Relaxed structures from a DFT study of Ir on Zn's site in Zn2SnO4 (P4122)

They can include metastable forms and reference structures, such as a clean host or a free molecule. Learned potentials proposed many of the starting structures, and made any amorphous part.

A periodic cell (IrO160Sn40Zn79, charge +3, atomic moments summing to 1.9 μB), relaxed in r2SCAN:
280
Lattice="6.133 12.266 -8.6148 6.133 12.266 8.6148 12.266 -6.133 -8.6148" pbc="T T T"
O 18.369 7.702 -15.269
Zn 16.909 6.109 -14.997
O 16.821 3.222 -13.011
O 16.818 6.086 -12.966
O 16.818 9.319 -12.999
Sn 15.315 4.689 -12.899
O 13.83 6.071 -12.866
O 19.957 9.337 -12.852
Zn 18.392 10.902 -12.895
O 13.855 9.332 -12.84
Zn 16.831 7.685 -11.795
Zn 13.658 0.025 -10.78
Sn 13.69 3.062 -10.763
O 15.188 4.548 -10.842
O 12.321 4.561 -10.823
Zn 13.633 6.126 -10.753
Sn 13.701 9.19 -10.762
Sn 19.827 9.196 -10.765
O 12.334 10.696 -10.832
O 15.196 10.678 -10.846
O 18.452 10.692 -10.825
Zn 19.772 12.262 -10.764
O 12.321 1.553 -10.713
O 15.192 1.571 -10.685
O 12.323 7.697 -10.713
O 15.187 7.701 -10.675
O 18.461 7.691 -10.716
O 18.459 13.825 -10.72
O 21.333 13.848 -10.687
Zn 10.699 4.58 -9.699
Zn 16.84 4.577 -9.686
Zn 10.735 10.663 -9.703
Zn 16.843 10.702 -9.679
O 13.835 0.05 -8.68
O 13.84 2.918 -8.694
O 13.833 6.186 -8.662
O 7.719 9.086 -8.695
O 13.842 9.053 -8.692
O 13.837 12.314 -8.669
O 19.964 12.322 -8.671
O 19.975 15.185 -8.699
Ir 12.264 -4.658 -8.614
Zn 12.264 1.39 -8.613
Sn 15.338 1.441 -8.612
O 10.7 6.188 -8.556
O 16.834 6.192 -8.56
Zn 12.27 7.501 -8.609
Zn 18.401 7.505 -8.612
Sn 9.205 7.563 -8.61
Sn 15.331 7.56 -8.604
O 10.694 12.296 -8.568
O 16.836 12.319 -8.557
O 7.612 12.414 -8.602
Zn 12.298 13.63 -8.602
Zn 18.397 13.639 -8.613
Sn 15.339 13.693 -8.618
Sn 21.461 13.694 -8.618
O 10.697 0.047 -8.548
O 10.695 2.923 -8.534
O 10.692 9.057 -8.526
O 16.822 9.053 -8.528
O 16.821 15.189 -8.531
Zn 13.821 -1.475 -7.481
Zn 7.693 4.577 -7.544
Zn 13.825 4.57 -7.537
Zn 7.667 10.64 -7.472
Zn 13.825 10.697 -7.54
Zn 19.951 10.701 -7.55
Zn 19.921 16.796 -7.524
O 9.388 -4.592 -6.55
O 9.333 13.848 -6.565
O 9.347 1.569 -6.548
O 12.211 1.56 -6.516
O 15.475 1.58 -6.541
Sn 10.837 3.071 -6.463
Zn 10.892 6.13 -6.459
Zn 17.024 6.129 -6.469
O 6.079 7.733 -6.522
O 9.336 7.722 -6.544
O 12.207 7.698 -6.509
O 15.481 7.704 -6.531
O 18.338 7.695 -6.509
Sn 4.684 9.202 -6.462
Sn 10.836 9.197 -6.459
Sn 16.97 9.197 -6.463
Zn 17.021 12.264 -6.464
O 12.194 13.834 -6.528
O 15.469 13.833 -6.544
O 18.336 13.829 -6.509
O 21.602 13.853 -6.547
Sn 10.843 15.35 -6.458
Sn 16.956 15.328 -6.459
Zn 17.011 18.394 -6.464
Sn 10.77 -3.026 -6.413
O 9.308 -1.588 -6.38
O 12.185 -1.598 -6.419
Zn 10.88 0.027 -6.446
O 9.34 4.555 -6.38
O 12.215 4.564 -6.401
O 15.48 4.562 -6.37
O 9.325 10.7 -6.387
O 12.204 10.702 -6.404
O 15.475 10.678 -6.372
O 18.343 10.696 -6.4
O 6.015 10.767 -6.435
Zn 10.904 12.261 -6.443
O 12.205 16.842 -6.413
O 15.464 16.819 -6.38
O 18.329 16.83 -6.397
O 21.594 16.844 -6.381
Zn 7.695 1.563 -5.394
Zn 13.829 1.568 -5.383
Zn 7.697 7.683 -5.385
Zn 13.824 7.684 -5.394
Zn 13.827 13.827 -5.389
Zn 19.952 13.82 -5.389
Zn 19.913 19.953 -5.352
Zn 7.793 13.83 -5.324
O 10.694 -0.07 -4.37
O 4.546 3.205 -4.395
O 10.693 3.203 -4.394
O 16.841 3.221 -4.38
O 4.576 6.084 -4.369
O 10.708 6.072 -4.359
O 10.683 9.348 -4.392
O 16.835 9.335 -4.375
O 10.681 12.216 -4.369
O 10.669 15.469 -4.399
O 16.815 15.475 -4.39
O 10.697 18.342 -4.367
O 16.828 18.344 -4.368
Zn 6.13 -1.379 -4.309
Sn 9.182 -1.421 -4.284
O 7.69 -0.054 -4.253
O 13.822 -0.065 -4.268
Sn 9.204 4.699 -4.309
Sn 15.338 4.698 -4.305
Zn 6.147 4.757 -4.318
Zn 12.27 4.754 -4.311
O 7.705 6.076 -4.256
O 16.853 6.072 -4.334
Sn 9.191 10.832 -4.309
Sn 15.327 10.837 -4.313
Zn 6.115 10.884 -4.282
Zn 12.257 10.897 -4.305
Zn 18.401 10.901 -4.328
O 7.677 12.207 -4.278
O 13.826 12.206 -4.254
O 16.838 12.197 -4.345
Sn 9.197 16.973 -4.305
Zn 12.267 17.029 -4.304
Sn 15.325 16.971 -4.311
Zn 18.384 17.022 -4.3
O 7.71 3.203 -4.226
O 13.856 3.209 -4.217
O 13.848 6.079 -4.24
O 13.855 9.331 -4.217
O 19.979 9.322 -4.228
O 7.691 9.353 -4.239
O 19.97 12.197 -4.243
O 13.833 15.476 -4.229
O 19.978 15.462 -4.22
O 13.828 18.35 -4.248
Zn 4.618 1.556 -3.272
Zn 16.729 7.695 -3.29
Zn 10.71 1.565 -3.235
Zn 4.581 7.698 -3.234
Zn 10.708 7.692 -3.239
Zn 10.712 13.829 -3.226
Zn 16.838 13.837 -3.24
Zn 10.711 19.958 -3.239
Zn 16.846 19.953 -3.235
Sn 7.57 3.062 -2.158
Sn 13.698 3.059 -2.153
O 2.957 4.547 -2.236
O 6.203 4.568 -2.222
O 9.061 4.551 -2.24
O 12.331 4.563 -2.205
O 15.207 4.564 -2.224
Zn 7.518 6.136 -2.159
Zn 13.623 6.122 -2.167
Sn 7.562 9.197 -2.159
Sn 13.686 9.216 -2.158
Sn 19.895 9.24 -2.199
O 6.188 10.7 -2.209
O 9.048 10.697 -2.246
O 12.324 10.711 -2.208
O 15.205 10.677 -2.235
O 18.481 10.668 -2.191
Zn 13.642 12.286 -2.163
Sn 13.696 15.342 -2.157
O 9.049 16.82 -2.243
O 12.32 16.844 -2.212
O 15.188 16.829 -2.24
Zn 13.641 18.404 -2.153
Sn 13.716 21.464 -2.152
Zn 7.508 0 -2.148
O 2.877 1.543 -2.063
O 6.174 1.568 -2.082
O 9.056 1.566 -2.075
O 6.19 7.699 -2.104
O 9.063 7.718 -2.079
O 12.334 7.702 -2.09
Zn 7.508 12.259 -2.142
O 9.053 13.841 -2.083
O 12.323 13.842 -2.104
O 15.194 13.845 -2.073
O 12.321 19.995 -2.092
O 15.2 19.99 -2.064
O 15.195 7.715 -2.048
O 18.426 7.701 -1.957
Zn 16.862 4.509 -1.139
Zn 4.624 4.616 -1.082
Zn 10.701 4.568 -1.082
Zn 10.695 10.716 -1.085
Zn 16.843 10.787 -1.132
Zn 10.703 16.848 -1.084
O 1.504 2.854 -0.069
O 7.703 2.917 -0.086
O 7.694 6.192 -0.061
O 7.71 9.06 -0.091
O 13.87 9.089 -0.076
O 7.701 12.325 -0.054
O 13.833 12.337 -0.068
O 7.707 15.188 -0.084
O 13.844 15.2 -0.087
O 13.829 18.471 -0.054
Sn 3.144 1.434 -0.003
O 10.692 6.186 0.049
O 13.834 6.164 -0.045
O 16.918 6.282 -0.01
Zn 6.136 7.518 0
Zn 12.228 7.501 -0.02
Sn 9.193 7.564 -0.007
Sn 15.252 7.567 0.004
O 10.703 12.329 0.046
Sn 9.202 13.699 -0.008
Zn 12.262 13.656 -0.007
Sn 15.332 13.711 -0.005
Zn 12.267 19.776 -0.002
O 4.525 2.955 0.075
O 4.567 6.199 0.064
O 16.892 8.988 0.072
O 4.556 9.065 0.085
O 10.693 9.058 0.071
O 10.684 15.2 0.074
O 10.703 18.468 0.054
O 10.679 21.352 0.084
Zn 7.694 4.573 1.066
Zn 7.687 10.702 1.063
Zn 13.783 10.756 1.072
O 6.081 7.711 2.102
O 9.345 7.71 2.063
O 12.223 7.699 2.075
Sn 10.836 9.196 2.14
Zn 10.89 12.272 2.142
O 9.348 13.844 2.063
O 12.208 13.836 2.096
Sn 10.838 15.338 2.14
Zn 10.904 18.41 2.146
O 3.19 4.544 2.234
Zn 4.77 6.151 2.159
Sn 4.705 9.205 2.154
O 6.079 10.705 2.208
O 9.339 10.684 2.225
O 12.199 10.703 2.213
O 9.337 16.823 2.229
O 12.206 16.842 2.205
Zn 7.7 7.686 3.222
Zn 7.704 13.817 3.19
O 10.693 9.334 4.216
Sn 9.21 10.818 4.282
Zn 6.149 10.878 4.286
O 10.694 12.204 4.251
Sn 9.218 16.98 4.282
O 7.711 9.349 4.397
O 7.709 12.217 4.356
O 9.069 10.71 6.38
O 6.25 10.764 6.439
Zn 7.624 12.238 6.385

A periodic cell (IrO160Sn40Zn79, charge +2, atomic moments summing to 1 μB), relaxed in r2SCAN with forces of up to 0.12 eV/Å left:
280
Lattice="6.133 12.266 -8.6148 6.133 12.266 8.6148 12.266 -6.133 -8.6148" pbc="T T T"
O 18.363 7.715 -15.221
Zn 16.95 6.115 -15.021
O 16.821 3.218 -13.01
O 16.825 6.085 -12.973
O 16.815 9.325 -12.994
Sn 15.32 4.695 -12.909
O 13.829 6.074 -12.867
Zn 18.394 10.899 -12.903
O 13.849 9.338 -12.837
O 19.962 9.338 -12.849
Zn 16.832 7.683 -11.806
Zn 13.656 0.019 -10.778
Sn 13.696 3.066 -10.769
O 12.322 4.563 -10.824
O 15.192 4.554 -10.847
Zn 13.636 6.127 -10.759
Sn 13.7 9.194 -10.763
Sn 19.829 9.196 -10.767
O 12.331 10.698 -10.828
O 15.194 10.684 -10.845
O 18.455 10.695 -10.823
Zn 19.774 12.264 -10.766
O 12.325 1.558 -10.714
O 15.193 1.575 -10.686
O 12.324 7.698 -10.714
O 15.188 7.705 -10.677
O 18.46 7.694 -10.715
O 18.46 13.828 -10.719
O 21.331 13.846 -10.686
Zn 10.7 4.579 -9.698
Zn 16.84 4.578 -9.692
Zn 10.727 10.673 -9.701
Zn 16.843 10.704 -9.683
O 13.835 0.051 -8.676
O 13.841 2.921 -8.698
O 13.834 6.188 -8.665
O 7.718 9.081 -8.696
O 13.843 9.055 -8.694
O 13.838 12.318 -8.667
O 19.966 12.323 -8.67
O 19.977 15.186 -8.698
Ir 12.268 -4.651 -8.611
O 10.7 0.048 -8.554
Zn 12.265 1.385 -8.614
Sn 15.336 1.439 -8.613
O 10.7 6.19 -8.559
O 16.834 6.191 -8.56
Zn 12.269 7.502 -8.611
Zn 18.401 7.506 -8.612
Sn 9.202 7.563 -8.613
Sn 15.332 7.562 -8.606
O 10.699 12.3 -8.565
O 16.836 12.32 -8.558
O 7.635 12.391 -8.638
Zn 12.291 13.633 -8.604
Zn 18.398 13.639 -8.614
Sn 15.34 13.695 -8.618
Sn 21.466 13.695 -8.617
O 10.693 2.924 -8.534
O 10.692 9.056 -8.529
O 16.822 9.056 -8.528
O 16.822 15.192 -8.532
Zn 13.814 -1.498 -7.493
Zn 7.692 4.574 -7.545
Zn 13.825 4.571 -7.539
Zn 7.675 10.667 -7.494
Zn 13.825 10.699 -7.54
Zn 19.951 10.702 -7.549
Zn 19.933 16.807 -7.528
O 9.337 13.847 -6.561
O 9.355 -4.573 -6.543
Zn 10.885 0.017 -6.451
O 9.345 1.57 -6.548
O 12.21 1.562 -6.516
O 15.474 1.58 -6.543
Sn 10.835 3.07 -6.464
Zn 10.891 6.13 -6.461
Zn 17.023 6.131 -6.464
O 6.08 7.719 -6.52
O 9.339 7.718 -6.546
O 12.207 7.698 -6.512
O 15.478 7.705 -6.535
O 18.341 7.695 -6.511
Sn 4.694 9.201 -6.461
Sn 10.836 9.199 -6.46
Sn 16.97 9.195 -6.46
Zn 17.022 12.265 -6.463
O 12.2 13.834 -6.524
O 15.471 13.836 -6.545
O 18.337 13.83 -6.512
O 21.606 13.85 -6.546
Sn 10.839 15.344 -6.459
Sn 16.959 15.329 -6.461
Zn 17.014 18.396 -6.463
Sn 10.774 -3.042 -6.416
O 9.315 -1.583 -6.376
O 12.183 -1.594 -6.412
O 9.339 4.553 -6.38
O 12.213 4.564 -6.405
O 15.476 4.56 -6.371
O 6.042 10.739 -6.419
O 9.331 10.699 -6.387
O 12.208 10.7 -6.405
O 15.475 10.68 -6.373
O 18.342 10.696 -6.402
Zn 10.902 12.263 -6.446
O 12.205 16.839 -6.411
O 15.466 16.819 -6.379
O 18.332 16.831 -6.4
O 21.601 16.837 -6.381
Zn 7.695 1.562 -5.394
Zn 13.829 1.566 -5.385
Zn 7.698 7.685 -5.387
Zn 13.825 7.684 -5.392
Zn 7.757 13.831 -5.352
Zn 13.829 13.822 -5.389
Zn 19.956 13.821 -5.391
Zn 19.921 19.959 -5.362
O 10.696 -0.065 -4.366
O 4.551 3.207 -4.394
O 10.692 3.203 -4.395
O 16.833 3.215 -4.384
O 4.576 6.083 -4.368
O 10.705 6.073 -4.361
O 10.685 9.346 -4.393
O 16.832 9.333 -4.377
O 10.69 12.212 -4.365
O 10.677 15.47 -4.397
O 16.816 15.474 -4.391
O 10.697 18.34 -4.365
O 16.828 18.342 -4.366
Zn 6.128 -1.375 -4.306
Sn 9.186 -1.42 -4.287
O 7.691 -0.052 -4.251
O 13.825 -0.062 -4.264
Sn 9.202 4.698 -4.31
Sn 15.338 4.7 -4.303
Zn 6.143 4.756 -4.314
Zn 12.268 4.755 -4.311
O 7.704 6.075 -4.256
O 16.847 6.075 -4.339
Sn 9.193 10.834 -4.31
Sn 15.331 10.832 -4.311
Zn 6.125 10.886 -4.293
Zn 12.261 10.893 -4.306
Zn 18.4 10.897 -4.322
O 7.686 12.211 -4.272
O 13.831 12.204 -4.254
O 16.836 12.199 -4.349
Sn 9.197 16.97 -4.306
Zn 12.267 17.027 -4.305
Sn 15.325 16.968 -4.31
Zn 18.389 17.023 -4.303
O 13.829 18.347 -4.25
O 7.711 3.202 -4.226
O 13.854 3.209 -4.219
O 13.842 6.077 -4.244
O 7.702 9.347 -4.234
O 13.851 9.331 -4.218
O 19.983 9.326 -4.231
O 19.969 12.2 -4.249
O 13.836 15.471 -4.228
O 19.977 15.465 -4.225
Zn 4.601 1.562 -3.253
Zn 16.774 7.689 -3.255
Zn 10.712 1.565 -3.235
Zn 4.581 7.699 -3.235
Zn 10.709 7.693 -3.239
Zn 10.711 13.828 -3.23
Zn 16.841 13.834 -3.239
Zn 10.711 19.959 -3.238
Zn 16.844 19.954 -3.235
Sn 7.57 3.063 -2.157
Sn 13.699 3.063 -2.153
O 2.952 4.551 -2.238
O 6.201 4.567 -2.216
O 9.061 4.552 -2.24
O 12.327 4.562 -2.207
O 15.204 4.563 -2.224
Zn 7.516 6.136 -2.158
Zn 13.626 6.124 -2.163
Sn 7.564 9.198 -2.159
Sn 13.692 9.207 -2.156
Sn 19.89 9.225 -2.195
O 6.191 10.701 -2.211
O 9.053 10.695 -2.244
O 12.326 10.705 -2.207
O 15.204 10.677 -2.234
O 18.483 10.675 -2.199
Zn 13.642 12.277 -2.159
Sn 13.697 15.336 -2.157
O 9.052 16.821 -2.242
O 12.322 16.837 -2.21
O 15.189 16.824 -2.24
Zn 13.641 18.401 -2.154
Sn 13.706 21.465 -2.152
Zn 7.507 0.001 -2.148
O 2.906 1.558 -2.066
O 6.182 1.568 -2.085
O 9.059 1.57 -2.074
O 6.191 7.7 -2.102
O 9.063 7.716 -2.075
O 12.329 7.7 -2.092
Zn 7.51 12.263 -2.148
O 9.056 13.843 -2.08
O 12.324 13.836 -2.103
O 15.195 13.842 -2.073
O 12.323 19.982 -2.095
O 15.197 19.987 -2.067
O 15.194 7.711 -2.048
O 18.432 7.716 -2
Zn 16.857 4.533 -1.111
Zn 4.611 4.605 -1.079
Zn 10.702 4.572 -1.083
Zn 10.699 10.715 -1.085
Zn 16.849 10.769 -1.126
Zn 10.704 16.846 -1.084
O 1.522 2.872 -0.071
O 7.706 2.919 -0.085
O 7.695 6.192 -0.058
O 7.71 9.06 -0.089
O 13.863 9.079 -0.077
O 7.701 12.325 -0.054
O 13.834 12.33 -0.062
O 7.709 15.189 -0.085
O 13.844 15.195 -0.086
O 13.83 18.466 -0.055
Sn 3.128 1.429 -0.005
O 13.827 6.168 -0.046
O 16.894 6.256 0.035
Zn 6.136 7.515 0
Zn 12.237 7.508 -0.011
Sn 9.194 7.565 -0.004
Sn 15.269 7.559 0.011
O 10.702 12.326 0.049
Zn 12.264 13.649 -0.005
Sn 9.202 13.699 -0.008
Sn 15.334 13.704 -0.004
Zn 12.268 19.775 -0.001
O 4.534 2.947 0.078
O 4.568 6.197 0.062
O 10.694 6.189 0.051
O 16.876 9.002 0.075
O 4.555 9.065 0.084
O 10.69 9.062 0.078
O 10.686 15.198 0.076
O 10.704 18.464 0.052
O 10.684 21.344 0.085
Zn 7.693 4.572 1.068
Zn 7.685 10.703 1.065
Zn 13.792 10.738 1.077
O 6.079 7.708 2.102
O 9.341 7.712 2.066
O 12.21 7.703 2.085
Sn 10.828 9.201 2.149
Zn 10.887 12.27 2.148
O 9.346 13.844 2.064
O 12.207 13.834 2.096
Sn 10.837 15.337 2.144
Zn 10.903 18.406 2.145
O 3.192 4.547 2.233
Zn 4.766 6.147 2.158
Sn 4.702 9.205 2.153
O 6.077 10.705 2.211
O 9.333 10.69 2.231
O 12.199 10.703 2.214
O 9.337 16.823 2.228
O 12.208 16.838 2.205
Zn 7.698 7.688 3.224
Zn 7.703 13.815 3.2
O 10.689 9.338 4.223
Sn 9.206 10.827 4.293
Zn 6.141 10.881 4.298
O 10.694 12.21 4.254
Sn 9.214 16.979 4.286
O 7.711 9.347 4.396
O 7.703 12.219 4.366
O 6.224 10.739 6.426
O 9.064 10.705 6.382
Zn 7.584 12.246 6.416

A periodic cell (IrO64Sn16Zn31, charge +3, net moment 2 μB), relaxed in HSE06:
112
Lattice="6.133 6.133 -8.6148 6.133 -6.133 -8.6148 -6.133 6.133 -8.6148" pbc="T T T"
O 6.008 4.612 -23.657
Zn 4.644 6.101 -23.616
O 4.539 3.205 -21.632
O 4.556 6.072 -21.58
Sn 3.068 4.689 -21.533
Zn 6.128 4.744 -21.526
O 7.709 3.206 -21.443
Zn 4.579 7.682 -20.419
O 2.951 4.538 -19.463
Sn 7.557 3.077 -19.387
O 6.209 4.57 -19.436
O 2.87 1.55 -19.277
O 6.194 1.573 -19.312
O 9.048 1.583 -19.279
O 2.921 7.719 -19.283
Zn 4.61 4.615 -18.295
O 7.718 0.042 -17.276
O 10.801 0.178 -17.263
O 1.489 2.836 -17.3
O 7.739 2.943 -17.317
O 1.568 6.204 -17.286
O 1.584 9.079 -17.321
O 4.546 0.042 -17.186
O 1.463 0.178 -17.2
Sn 3.135 1.441 -17.228
Zn 6.132 1.354 -17.231
Sn 9.13 1.441 -17.234
O 4.557 6.214 -17.172
Sn 3.066 7.578 -17.224
O 4.526 2.943 -17.145
Zn 1.552 4.667 -16.089
Zn 1.528 10.63 -16.084
O -0.028 1.582 -15.315
O 9.394 1.549 -15.185
O 3.216 1.582 -15.183
O 3.197 7.719 -15.165
Zn 4.761 -0.006 -15.057
O 6.069 1.573 -15.15
Sn 4.707 3.077 -15.075
Zn 4.749 6.143 -15.082
Zn -1.384 6.159 -15.076
O -0.071 7.723 -15.132
Sn -1.451 9.2 -15.081
O 3.189 -1.582 -14.984
O 9.328 -1.568 -14.987
Sn -1.501 3.106 -15.044
O -0.096 4.531 -15.038
O 3.196 4.537 -14.985
O 6.055 4.57 -15.026
Zn 7.657 1.548 -13.97
Zn 1.552 7.689 -14.001
Zn 1.693 1.552 -13.924
O 4.547 -2.936 -13.007
O 4.556 -0.078 -12.966
O -1.586 3.181 -13.023
O 4.555 3.206 -13.02
O -1.576 6.05 -12.986
O 4.567 6.058 -12.963
Sn 3.061 -1.445 -12.922
Zn 6.128 -1.384 -12.934
O 1.564 -0.075 -12.885
O 7.707 -0.083 -12.862
Zn 0.003 4.749 -12.913
Sn 3.07 4.688 -12.925
Zn 6.136 4.745 -12.936
O 1.575 6.055 -12.881
O 7.716 -2.952 -12.825
O 1.583 3.197 -12.84
O 7.724 3.205 -12.831
Zn -1.526 7.681 -11.877
Zn 4.438 7.684 -11.923
Zn 4.579 1.556 -11.846
O 2.934 -1.595 -10.862
O -3.197 4.565 -10.86
O 2.942 4.551 -10.864
Sn 7.632 -3.027 -10.803
O 6.227 -1.602 -10.81
Zn 1.382 0.011 -10.765
Zn 7.514 0.026 -10.772
Sn 1.447 3.063 -10.767
Sn 7.583 3.067 -10.767
O 0.081 4.558 -10.832
O 6.255 4.612 -10.806
Zn 1.369 6.127 -10.79
O 0.077 1.577 -10.719
O 2.934 1.586 -10.682
O 6.202 1.59 -10.716
O 6.159 -4.551 -10.533
Zn 4.579 -1.466 -9.758
Zn 4.603 4.497 -9.765
Zn -1.529 4.538 -9.7
O 1.573 0.081 -8.675
O 1.587 2.929 -8.711
Ir 6.131 -4.662 -8.617
O 4.562 0.071 -8.561
Zn -0.001 1.393 -8.616
Sn 3.065 1.445 -8.624
Zn 6.132 1.398 -8.616
O 4.642 -3.297 -8.547
O -1.589 2.928 -8.521
O 4.547 2.946 -8.527
Zn 1.521 -1.518 -7.552
Zn 1.528 4.538 -7.532
O 3.21 1.586 -6.564
O -0.079 1.578 -6.514
Sn -1.449 3.064 -6.466
O 3.18 -1.595 -6.384
O -0.083 4.558 -6.401
Zn 1.552 1.549 -5.429
Sn 3.063 -1.443 -4.313
O 1.575 -0.061 -4.267
Zn 1.487 -0.032 -2.232

A periodic cell (IrO64Sn16Zn31, charge +2, net moment 1 μB), relaxed in HSE06 with forces of up to 0.20 eV/Å left:
112
Lattice="6.133 6.133 -8.6148 6.133 -6.133 -8.6148 -6.133 6.133 -8.6148" pbc="T T T"
O 6.03 4.586 -23.65
Zn 4.68 6.11 -23.653
O 4.537 3.206 -21.636
O 4.556 6.071 -21.594
Zn 6.129 4.744 -21.534
O 7.711 3.204 -21.444
Zn 4.573 7.679 -20.431
O 2.944 4.54 -19.475
Sn 7.564 3.07 -19.388
O 6.209 4.564 -19.439
O 2.899 1.565 -19.287
O 6.197 1.573 -19.319
O 9.052 1.581 -19.281
O 2.917 7.719 -19.287
Zn 4.601 4.604 -18.304
O 7.705 0.044 -17.279
O 1.515 2.863 -17.314
O 7.734 2.938 -17.321
O 1.566 6.201 -17.286
O 1.581 9.076 -17.324
O 4.547 0.047 -17.188
O 10.764 0.146 -17.206
O 1.486 0.152 -17.249
Sn 3.116 1.435 -17.235
Zn 6.129 1.364 -17.232
Sn 9.139 1.428 -17.232
O 4.553 6.211 -17.178
Sn 3.061 7.574 -17.228
O 4.526 2.94 -17.146
Zn 7.656 4.603 -16.164
Zn 1.542 4.636 -16.108
Zn 1.531 10.666 -16.115
O -0.052 1.584 -15.248
O 3.204 1.582 -15.185
O 9.353 1.572 -15.18
O 3.195 7.718 -15.169
Zn 4.752 -0.005 -15.066
O 6.058 1.574 -15.147
Sn 4.692 3.071 -15.078
Zn -1.39 6.146 -15.078
Zn 4.741 6.14 -15.08
O -0.076 7.711 -15.133
Sn -1.447 9.196 -15.083
O 3.189 -1.583 -14.988
O 9.331 -1.575 -14.992
Sn -1.494 3.087 -15.04
O -0.1 4.534 -15.035
O 3.191 4.54 -14.986
O 6.048 4.565 -15.028
Zn 1.617 1.555 -13.975
Zn 7.66 1.553 -13.985
Zn 1.55 7.688 -14.002
O 4.543 -2.935 -13.012
O 4.554 -0.077 -12.972
O -1.595 3.187 -13.012
O 4.546 3.204 -13.021
O -1.58 6.053 -12.982
O 4.56 6.061 -12.965
Sn 3.058 -1.441 -12.927
Zn 6.125 -1.383 -12.933
Sn 9.198 -1.436 -12.929
O 1.563 -0.071 -12.888
O 7.703 -0.078 -12.871
Zn -0.002 4.748 -12.919
Sn 3.064 4.691 -12.925
Zn 6.127 4.745 -12.932
O 1.569 6.055 -12.88
O 7.717 -2.945 -12.838
O 1.58 3.198 -12.839
O 7.717 3.208 -12.83
Zn 4.573 1.555 -11.85
Zn -1.537 7.685 -11.868
Zn 4.501 7.687 -11.88
O 2.933 -1.594 -10.865
O 2.934 4.55 -10.864
O -3.209 4.561 -10.859
Sn 7.618 -3.041 -10.81
O 6.222 -1.594 -10.819
Zn 1.382 0.007 -10.772
Zn 7.513 0.016 -10.775
Sn 1.441 3.062 -10.771
Sn 7.57 3.066 -10.769
O 0.074 4.556 -10.831
O 6.228 4.593 -10.812
Zn 1.37 6.127 -10.786
O 0.072 1.574 -10.721
O 2.928 1.584 -10.684
O 6.199 1.581 -10.718
O 6.167 -4.541 -10.599
Zn 4.582 -1.497 -9.744
Zn -1.541 4.545 -9.701
Zn 4.59 4.54 -9.731
O 1.57 0.077 -8.674
O 1.583 2.926 -8.714
Ir 6.136 -4.644 -8.618
O 4.556 0.067 -8.566
Zn -0.005 1.388 -8.618
Sn 3.062 1.441 -8.626
Zn 6.127 1.389 -8.618
O 4.618 -3.28 -8.543
O -1.594 2.926 -8.523
O 4.542 2.942 -8.528
Zn 1.53 4.544 -7.535
O 3.206 1.583 -6.565
O -0.082 1.574 -6.516
Sn -1.45 3.064 -6.465
O 3.181 -1.594 -6.378
O -0.085 4.557 -6.406
Zn 1.55 1.547 -5.422
Sn 3.058 -1.437 -4.309
O 1.567 -0.061 -4.26
Zn 1.445 -0.02 -2.205

A periodic cell (IrO64Sn16Zn31, charge +1), relaxed in HSE06:
112
Lattice="6.133 6.133 -8.6148 6.133 -6.133 -8.6148 -6.133 6.133 -8.6148" pbc="T T T"
Zn 4.721 6.118 -23.671
O 4.545 3.206 -21.635
O 4.56 6.066 -21.586
Zn 6.133 4.747 -21.536
O 7.717 3.202 -21.443
Zn 4.577 7.681 -20.44
O 2.935 4.542 -19.478
Sn 7.573 3.07 -19.386
O 6.211 4.562 -19.435
O 2.93 1.584 -19.294
O 6.207 1.574 -19.324
O 9.062 1.586 -19.28
O 2.924 7.718 -19.286
Zn 4.591 4.595 -18.308
O 1.526 0.132 -17.276
O 7.707 0.056 -17.277
O 1.54 2.892 -17.318
O 7.729 2.939 -17.32
O 1.571 6.203 -17.281
O 1.585 9.075 -17.323
O 4.557 0.056 -17.185
O 10.737 0.132 -17.186
Sn 3.102 1.438 -17.241
Zn 6.132 1.373 -17.231
Sn 9.162 1.437 -17.221
O 4.556 6.209 -17.18
Sn 3.064 7.577 -17.227
O 4.536 2.939 -17.142
Zn 1.546 4.609 -16.127
Zn 1.54 10.709 -16.143
O -0.079 1.562 -15.165
O 3.202 1.585 -15.183
O 9.334 1.584 -15.169
O 3.2 7.718 -15.169
Zn 4.747 -0.002 -15.07
O 6.056 1.574 -15.139
Sn 4.69 3.07 -15.076
Zn -1.387 6.137 -15.077
Zn 4.744 6.137 -15.078
O -0.074 7.706 -15.13
Sn -1.441 9.198 -15.08
O 3.195 -1.582 -14.988
O 9.339 -1.576 -14.991
Sn -1.469 3.073 -15.043
O -0.087 4.545 -15.027
O 3.195 4.544 -14.985
O 6.053 4.562 -15.027
O -0.083 10.701 -15.03
Zn 1.583 1.552 -13.992
Zn 7.671 1.555 -13.989
Zn 1.553 7.688 -14
O 4.546 -2.934 -13.013
O 4.557 -0.075 -12.972
O -1.591 3.197 -13.004
O 4.547 3.202 -13.019
O -1.574 6.056 -12.976
O 4.56 6.06 -12.968
Sn 3.064 -1.443 -12.926
Zn 6.129 -1.381 -12.929
Sn 9.202 -1.436 -12.93
O 1.571 -0.073 -12.879
O 7.705 -0.077 -12.872
Sn 3.067 4.69 -12.922
Zn 6.13 4.747 -12.926
Zn 0.002 4.751 -12.918
O 1.574 6.058 -12.876
O 7.722 -2.936 -12.843
O 1.585 3.199 -12.834
O 7.718 3.206 -12.828
Zn -1.54 7.688 -11.858
Zn 4.548 7.685 -11.855
Zn 4.578 1.555 -11.847
O 2.936 -1.589 -10.863
O -3.208 4.557 -10.856
O 2.935 4.551 -10.86
Sn 7.6 -3.061 -10.803
O 6.217 -1.589 -10.82
Zn 1.386 0.004 -10.77
Zn 7.518 0.004 -10.77
Sn 1.444 3.065 -10.77
Sn 7.572 3.065 -10.768
O 0.078 4.559 -10.824
O 6.214 4.568 -10.817
Zn 1.383 6.131 -10.777
O 6.21 -4.572 -10.683
O 0.076 1.574 -10.718
O 2.931 1.585 -10.678
O 6.205 1.573 -10.717
Zn 4.585 -1.524 -9.72
Zn -1.544 4.558 -9.698
Zn 4.591 4.575 -9.705
O 1.575 0.077 -8.668
O 1.586 2.929 -8.711
Ir 6.132 -4.627 -8.617
O 4.559 0.07 -8.567
Zn -0.001 1.386 -8.616
Sn 3.067 1.444 -8.62
Zn 6.132 1.388 -8.616
O 4.591 -3.241 -8.529
O -1.588 2.929 -8.522
O 4.546 2.942 -8.525
Zn 1.539 -1.538 -7.539
Zn 1.542 4.558 -7.534
O 3.207 1.585 -6.561
O -0.078 1.574 -6.514
Sn -1.447 3.065 -6.462
O 3.195 -1.591 -6.37
O -0.08 4.559 -6.409
Zn 1.554 1.548 -5.407
Sn 3.062 -1.436 -4.303
O 1.571 -0.068 -4.262
Zn 1.41 -0.015 -2.176
